Simulation summary

According to r2SCAN+rVV10, Y₇O₇Te₂Cl₂F (R3m, No. 160) has a net magnetic moment of 0.00 μB per atom.
According to r2SCAN+rVV10, Sc₂SbTe₅ (I4/mmm, No. 139) has a net magnetic moment of 0.00 μB per atom.
According to r2SCAN+rVV10, Sc₂SbTe₃ (C2/m, No. 12) (remark: the magnetic order is undecided) has a net magnetic moment of 0.00 μB per atom.
At the r2SCAN+rVV10 level, ReInS₃ (P1̄, No. 2) shows a net magnetic moment of 0.00 μB per atom.
According to r2SCAN, Mg₆As (C2/m, No. 12) has a net magnetic moment of 0.00 μB per atom.
At the r2SCAN level, Hg₂CaO₃ (C2/c, No. 15) shows a net magnetic moment of 0.00 μB per atom.
At the r2SCAN level, PdSrF₆ (R3̄, No. 148) shows a net magnetic moment of 0.00 μB per atom.
According to r2SCAN+U, Fe₂Cu₂₄O₁₅ (C2, No. 5) has a net magnetic moment of 0.00 μB per atom.
According to r2SCAN+rVV10, Zn₃O₂Te (Cc, No. 9) has a net magnetic moment of 0.00 μB per atom.
At the r2SCAN level, Ni₂C (R3̄m, No. 166) (remark: the magnetic order is undecided) shows a net magnetic moment of 0.51 μB per atom.
According to r2SCAN+rVV10, Sn₂Pb₂Ba₃Ge₂ (P1̄, No. 2) has a net magnetic moment of 0.00 μB per atom.
According to r2SCAN, BiTi₂CsTe (I4mm, No. 107) has a net magnetic moment of 0.00 μB per atom.
At the r2SCAN level, BeLi₂Si₃ (I4̄2d, No. 122) shows a net magnetic moment of 0.00 μB per atom.
At the r2SCAN level, Fe₁₀V₂Lu (Immm, No. 71) shows a net magnetic moment of 1.52 μB per atom. Measurements on Fe10V2Lu (ThMn12 type, I4/mmm) find a saturation moment per atom of 1.192 μB (4.2 K).
At the r2SCAN level, GeSiO₄ (P4̄2₁m, No. 113) shows a net magnetic moment of 0.00 μB per atom.
At the r2SCAN level, CaSr₄O₅ (I4/m, No. 87) shows a net magnetic moment of 0.00 μB per atom.
According to r2SCAN+rVV10, Sn₂SiO₄ (I4₁/amd, No. 141) has a net magnetic moment of 0.00 μB per atom.
At the r2SCAN level, Fe₂LiN₂ (P4̄m2, No. 115) shows a net magnetic moment of 0.00 μB per atom.
According to r2SCAN+rVV10, GeSb₂Se₅ (P2₁/m, No. 11) has a net magnetic moment of 0.00 μB per atom.
At the r2SCAN+U level, Rh₃CoO₆ (Pnma, No. 62) shows a net magnetic moment of 0.20 μB per atom.
At the r2SCAN level, MnCaGe (P6̄2m, No. 189) (remark: the magnetic order is undecided) shows a net magnetic moment of 0.00 μB per atom.
At the r2SCAN level, Co₃O₂F₄ (P2₁, No. 4) shows a net magnetic moment of 0.00 μB per atom.
At the r2SCAN level, SnAuCu₂ (Pmmn, No. 59) shows a net magnetic moment of 0.00 μB per atom.
According to LDA, NiFeY₃ (C2/m, No. 12) has a net magnetic moment of 0.00 μB per atom.
According to r2SCAN+rVV10, Au₃YS₃ (Pccm, No. 49) has a net magnetic moment of 0.00 μB per atom.
According to r2SCAN+rVV10, TiSiOF₆ (R3m, No. 160) has a net magnetic moment of 0.00 μB per atom.
At the r2SCAN level, MgSn2As2 (R-3m) shows a net magnetic moment of 0.00 μB per atom.
According to r2SCAN+U, Mn₂Sr₂BaSi₄O₁₄ (C2, No. 5) (remark: the magnetic order is undecided) has a net magnetic moment of 0.35 μB per atom.
According to r2SCAN+U, Ga₂Ni₂O₅ (C2, No. 5) has a net magnetic moment of 0.11 μB per atom.
At the r2SCAN level, Ag₃Ge₂ (Cmcm, No. 63) shows a net magnetic moment of 0.00 μB per atom.
At the r2SCAN level, BCN (Imm2, No. 44) shows a net magnetic moment of 0.00 μB per atom.
At the r2SCAN level, W₂NdO₇ (Cmcm, No. 63) (remark: 4f moments left out) shows a net magnetic moment of 0.00 μB per atom.